First-principles data

r2SCAN run on amorphous InGaZnO_x (In/Ga/Zn molar ratio 3/2/1), In atom (bonded to 5 O; to 6 O without the defect; 2.38 Å from the defect) at an O vacancy holding one H (charge -1; as H on metal; the missing O was bonded to 1 In, 1 Ga and 2 Zn; nearest metals Ga at 1.8 Å, Zn at 1.8 Å, In at 2.4 Å, Zn at 2.4 Å and Ga at 2.6 Å) (remark: such values missed their lab check, which had only other elements; a learned potential made the glass; it may ionize in a larger cell; metals trap two of the electrons, and in HSE06 such forms are almost never as stable as charge +1) finished: quadrupole coupling C_Q of ¹¹⁵In = -143 MHz, field-gradient asymmetry η = 0.56
HSE06 on r2SCAN geometries run on amorphous ternary oxide containing indium and gallium in a mole ratio of 3 to 1, In atom (neighbours O at 2.09, 2.16, 2.18, 2.21 and 2.29 Å; H at 1.92 Å; nearest metal In at 3.15 Å; 1.92 Å from the defect) at an O vacancy holding two H (charge +2; as one H on metal and a hydroxyl; the missing O was bonded to 3 In and 1 Ga; nearest metals In at 2.1 Å, Ga at 2.2 Å, In at 2.2 Å, In at 2.5 Å and In at 3.4 Å) (remark: such values missed their lab check, which had only other elements; a learned potential made the glass) finished: quadrupole coupling C_Q of ¹¹⁵In = 138 MHz, field-gradient asymmetry η = 0.51
r2SCAN run on amorphous ternary oxide containing indium and zinc in a mole ratio of 2 to 1, In atom (bonded to 5 O; 3.92 Å from the defect) at an O vacancy holding two H (charge +2; as one H on metal and a hydroxyl; the missing O was bonded to 4 In; nearest metals In at 1.9 Å, In at 2.4 Å, In at 2.5 Å, In at 2.9 Å and Zn at 3.5 Å) (remark: such values missed their lab check, which had only other elements; a learned potential made the glass) finished: quadrupole coupling C_Q of ¹¹⁵In = 348 MHz, field-gradient asymmetry η = 0.30
LAK on r2SCAN geometries run on amorphous In-Ga oxide (In:Ga = 2:1), In atom (bonded to 6 O at 2.08 to 2.31 Å), defect-free, quenched sample 5 (remark: such values missed their lab check, which had only other elements; a learned potential made the glass) finished: quadrupole coupling C_Q of ¹¹⁵In = -256 MHz
HSE06 on r2SCAN geometries run on amorphous ternary oxide containing indium and zinc in a mole ratio of 5 to 1, In atom (bonded to 5 O; 2.83 Å from the defect) at interstitial H (charge -1; as a hydroxyl; nearest metals In at 2.6 Å, In at 2.8 Å, In at 2.8 Å, In at 2.8 Å and In at 2.8 Å) (remark: such values missed their lab check, which had only other elements; a learned potential made the glass; it may ionize in a larger cell; metals trap two of the electrons, and in HSE06 such forms are almost never as stable as charge +1; includes a lasting rearrangement of the glass; the sign means little, as η is near 1) finished: quadrupole coupling C_Q of ¹¹⁵In = -160 MHz
r2SCAN run on amorphous InGaZnO_x (In/Ga/Zn molar ratio 4/1/1), In atom (bonded to 5 O; 3.89 Å from the defect) at an O vacancy holding one H (charge -1; as H on metal; the missing O was bonded to 4 In; nearest metals In at 1.9 Å, In at 1.9 Å, In at 2.2 Å, In at 2.7 Å and In at 3.9 Å) (remark: such values missed their lab check, which had only other elements; a learned potential made the glass; it may ionize in a larger cell; metals trap two of the electrons, and in HSE06 such forms are almost never as stable as charge +1) finished: quadrupole coupling C_Q of ¹¹⁵In = 376 MHz, field-gradient asymmetry η = 0.12
r2SCAN run on amorphous In-Ga-Zn oxide (In:Ga:Zn = 3:1:1), In atom (bonded to 6 O; 3.87 Å from the defect) at an O vacancy (charge +2; the missing O was bonded to 2 In and 2 Zn; nearest metals Zn at 2.2 Å, In at 2.5 Å, Zn at 2.6 Å, In at 2.7 Å and Zn at 3.6 Å) (remark: such values missed their lab check, which had only other elements; a learned potential made the glass) finished: quadrupole coupling C_Q of ¹¹⁵In = 139 MHz, field-gradient asymmetry η = 0.47
LAK on r2SCAN geometries run on amorphous In2O3, In atom (bonded to 4 O; 2.94 Å from the defect) at interstitial H (charge +1; as a hydroxyl; nearest metals In at 2.4 Å, In at 2.7 Å, In at 2.8 Å, In at 2.9 Å and In at 3.7 Å) (remark: such values missed their lab check, which had only other elements; a learned potential made the glass) finished: quadrupole coupling C_Q of ¹¹⁵In = 219 MHz
r2SCAN run on amorphous InGaZnO_x (In/Ga/Zn molar ratio 2/1/1), In atom (bonded to 4 O; to 5 O without the defect; 2.12 Å from the defect) at an O vacancy (charge 0; the missing O was bonded to 3 In and 1 Zn; nearest metals Zn at 1.5 Å, In at 2.1 Å, In at 2.1 Å, In at 2.6 Å and In at 3.5 Å) (remark: such values missed their lab check, which had only other elements; a learned potential made the glass; it may ionize in a larger cell) finished: quadrupole coupling C_Q of ¹¹⁵In = 240 MHz, field-gradient asymmetry η = 0.48